DFT results

Cu_Y in cubic Y₂O₃ (charge +1, spin 1/2, on the Y site with 6 O at a mean 2.28 Å, about C1 symmetry, nucleus: Y with 6 O at 2.20 to 2.29 Å, 2.27 Å from the atom with the most spin) was studied in r2SCAN on HSE06 geometries (remark: hardly checked against measurements for such a metal; the isotropic part lacks core polarization), where its isotropic ⁸⁹Y hyperfine coupling a equals 8.50 MHz and its axial ⁸⁹Y hyperfine coupling b (A∥ = a + 2b) equals -0.17 MHz.